Calculated properties

Crystal; Case; Method; Remark; Intrinsic coercive field from the path's steepest slope (forward) [MV/cm]; Intrinsic coercive field from the path's steepest slope (backward) [MV/cm]
Pca2₁ HfO2 with Al on 12.5% and Mo on 6.25% of the cation sites; stress-free, one quasi-random Hf26Al4Mo2O64 cell, uniform polarization reversal with oxygen crossing the cation planes, through Pbcm; r2SCAN; "the same calculation in r2SCAN+rVV10 missed its lab check; real films switch at far lower fields"; 16.2; 17.8